First-principles data

formula & case & method & remark & initial mean Bader charge of surface O later bonded to 1 added H [e] & mean net atomic charge (Bader) after modification, surface O with 1 added H neighbours [e] & pre-modification average O–Si back-bond distance (bonds that remain unbroken) at surface O sites that bind 1 added H [Å] & average length of the unbroken O–Si back bonds after surface modification, for surface O atoms with 1 added H attached [Å] \\
\hline
a rearranged form of amorphous SiO2 with free OH, after adsorbing 0.7 HF per nm² & 1.45 nm² cell & r2SCAN+rVV10 & a rebuilt layer, which a real surface needn't reach; one patch of a glass that a learned potential made & -1.66 & -1.46 & 1.668 & 1.639 \\